{"compound": "[AlMe2Cl]2 adsorbed on hydroxylated α-Al2O3(0001), with 15.3 bridging OH per nm²", "system": "undissociated, 0.73 molecules/nm²", "method": "r²SCAN+rVV10", "remark": "not checked against measurements; partly dissociated, with a bond stretched by over 18%", "electronic adsorption energy ΔE_ads, exothermic negative [eV]": -1.60}
{"compound": "C-doped tetragonal ZrO₂ (P42/nmc) with 3.12% of the cation sites substituted", "system": "zero external stress, random alloy modelled by one Zr₃₁CO₆₄ SQS", "method": "HSE", "remark": "the same calculation in r2SCAN+rVV10 missed its lab check; the tetragonal cell is distorted, and is tetragonal only on average; the cell is held, and may deform if free", "⟨ε^S⟩, static relative permittivity": 33.6, "lowest principal static dielectric constant at constant strain": 19.8, "middle eigenvalue of the static dielectric tensor at fixed strain": 37.6, "ε_max^S (static, largest principal value)": 43.3}
{"compound": "atomic F adsorbed on bare RuO2(110)", "system": "coverage 0.85 per nm²", "method": "r²SCAN+rVV10", "remark": "the slab's magnetism is unchecked; the slab's magnetism is probably much exaggerated", "closest bonding distance of adsorbate F to surface Ru [Å]": 1.87}
{"compound": "gas-phase reaction TaCl4(OiPr) → TaCl3(OiPr) + Cl", "method": "a collision-limit estimate on CCSD(T)//PBE0-D3(BJ)", "remark": "not checked against measurements", "log10 of the upper limit to the high-pressure-limit rate constant (s⁻¹) at 200 °C": -23.9, "log10 of the upper limit to the high-pressure-limit rate constant (s⁻¹) at 300 °C": -16.7, "log10 of the upper limit to the high-pressure-limit rate constant (s⁻¹) at 400 °C": -11.6}
{"compound": "InGaZnO4", "space_group": "P2/m", "system": "Co on Ga's site, Ga and Zn ordered in rows, charge 0, spin 2, about Cs symmetry, nucleus: O with 1 Ga at 1.88 Å, 2 Zn at 1.97 Å and 1 Co at 2.16 Å, 2.16 Å from the atom with the most spin", "method": "DD-PBE0 on HSE06 geometries", "remark": "the sign means little, as η is near 1", "oxygen-17 quadrupole coupling constant (QCC) [MHz]": -2.32}
{"compound": "tungsten disilicide", "system": "step edge parallel to [33̄1] between (110) terraces, C11b structure, unreconstructed, one layer high, from the vicinal (3 2 -3) surface with terraces 5.7 Å wide, for the W atom with 6 neighbours within 3.13 Å", "method": "GGA-PBEsol", "displacement Δz from the ideal bulk site along the outward normal of the vicinal surface [Å]": -0.15, "average bond length change relative to bulk [%]": -3.8, "centroid of the occupied d-projected DOS with respect to EF [eV]": -2.27}
{"compound": "reaction Ni(iPr-amd)2* → Ni(CH3CH(CH2)NC(CH3)NCH(CH3)CH3)(iPr-amd)* + H* on Al/Ni-terminated NiAl(110) precovered with 2.4 CH3 per nm²", "system": "1.64 nm² cell, iPr-amd: N,N'-diisopropylacetamidinate", "method": "harmonic transition-state theory on optB88-vdW//rev-vdW-DF2", "remark": "the same calculation in rev-vdW-DF2 missed its lab check on clean surfaces' barriers; may be too fast, as any rise to the separated fragments isn't counted", "log10(k1/s⁻¹), forward step, T = 200 °C": 0.8, "log10(k1/s⁻¹), forward step, T = 300 °C": 3.0, "log10(k1/s⁻¹), forward step, T = 400 °C": 4.5}
{"compound": "gaseous CrOCl", "system": "name: chlorooxochromium", "method": "B2GP-PLYP-D3(BJ)//ωB97X-D3(BJ)", "remark": "not checked against measurements; spin-contaminated", "vertical ionization energy [eV]": 9.83, "EA_v [eV]": 1.96, "AEA [eV]": 2.18, "anion VDE [eV]": 2.20}
{"compound": "surface reaction chd(ads) → cyclo[CH₂CHCHCHCHCH](ads) + H(ads) on Rh(111)", "system": "chd: 1,3-cyclohexadiene", "method": "harmonic transition-state theory on r²SCAN+rVV10//rev-vdW-DF2", "remark": "the same calculation in rev-vdW-DF2 missed its lab check on barriers; the saddle is mainly another motion than the bond's breaking; the slab's lower magnetic state isn't used", "log10(k1/s⁻¹), forward step, T = 200 °C": 10.3, "log10(k1/s⁻¹), forward step, T = 300 °C": 10.8, "log10(k1/s⁻¹), forward step, T = 400 °C": 11.1, "300 °C reverse rate constant per site at unit coverages, log10(k/s⁻¹)": 3.3, "log10 of the reactive sticking coefficient at 300 °C": 0.0}
{"compound": "conversion of aqueous [Cu(H₂O)₆]²⁺ to [Cu(NO₃)(H₂O)₅]⁺ by uptake of NO₃⁻ and loss of H₂O", "system": "ligand, in any protonation state: nitrate", "method": "ωB97M-V/SMD//B3LYP-D4 with 12 explicit outer waters", "remark": "this method missed its lab check; the method's mean absolute error on like measurements is 1.8 log units", "log10 of the complex formation constant at 25 °C": 0.7, "standard Gibbs free energy change for the reaction at 25 °C [kJ mol⁻¹]": -3.9}
{"compound": "silicon nitride wet-etch step in which H2O cleaves the Si-N bond of the model cluster SiF₃-NH₂ in aqueous solution", "system": "neat H₂O, associative path, 3 added explicit H₂O", "method": "ωB97M-V/C-PCM//B3LYP-D4", "remark": "this method missed its lab check; ωB97M-V's Si-N barriers are far below those from measured etch rates", "Gibbs free energy of activation ΔG‡ at 25 °C for the greatest climb from the reactants or any previously reached minimum (whether or not on the path) [kJ mol⁻¹]": 34.7, "log10 of the Eyring rate constant per bond (s⁻¹) in pure water at 25 °C": 6.7}
{"compound": "the Σ3 (11-1)/(-1-15)[1-10] asymmetric tilt grain boundary in diamond-cubic C", "method": "GGA-PBEsol", "remark": "not checked against measurements; a lower structure may exist; the boundary was relaxed in a higher electronic state", "W_sep [J/m²]": 7.55}
{"compound": "diamond cubic silicon", "space_group": "Fd3̄m, No. 227", "system": "Si-vacancy-assisted migration of Si-site Ga, path: the lowest for long-range travel, charge 0", "method": "GGA-PBEsol", "remark": "the same calculation in r2SCAN missed its lab check", "activation volume for migration (positive when the barrier increases with pressure) [Å³]": -8.6, "minimum ∂Em/∂ε_biax over orientations, (001) plane, tensile strain positive [meV/%]": 32, "strain derivative of the migration barrier for biaxial strain in the (001) plane (tensile positive), maximum over orientations [meV/%]": 111, "(∂Em/∂ε)_min over orientations, uniaxial stress along [110], tension positive [meV/%]": -36, "max. dE_m/dε over orientations (uniaxial stress ∥ [110], tensile ε > 0) [meV/%]": 66}
{"compound": "clean (100)-oriented TiN surface", "system": "reaction Et2S → C2H5S* + C2H5* (Et2S = diethyl sulfide), A = 1.16 nm² per cell", "method": "r²SCAN+rVV10", "remark": "not checked against measurements", "reaction energy from the separated reactants to the adsorbed products, with the surface annealed [eV]": -1.66}
{"compound": "gas-phase dissociative electron attachment e⁻ + PMe2(NCO) → PMe(NCO)⁻ + CH3", "method": "PBE0-D3(BJ)//ωB97X-D3(BJ)", "remark": "not checked against measurements", "thermodynamic threshold energy at 0 K [eV]": 1.83}
{"compound": "adsorbate-free W(110)", "system": "surface W atom (bonded to 10 W, and to O and C of the adsorbate; level with the adsorbate-free surface's top heavy atom; one of 3 alike) beside the adsorbed product of the step W(CO)6 → W(CO)5* + CO*, adsorbed at an areal density of 0.88/nm²", "method": "PBEsol ΔSCF on r²SCAN+rVV10 geometries", "remark": "its lab check passed, but had no case like this; the product may have lower forms", "W 4f7/2 core-level binding energy relative to EF (calibrated against one experimental peak) [eV]": 31.44, "ΔEB(W 4f7/2) relative to the substrate line [eV]": 0.05}